DFT results

Within r²SCAN, TaVGe2 in Pbam (spin-unpolarized) is found to have a ΔEf of -0.19 eV per atom.
Within r²SCAN, ZrTi3Mn6Si2 in P3m1 is found to have a ΔEf of -0.38 eV per atom.
VOSe in P21/c was studied in r2SCAN+rVV10, where its ΔEf equals -1.72 eV per atom.
Within r²SCAN, Sr3WCr2MnCu2 in P-3m1 is found to have a ΔEf of 0.08 eV per atom.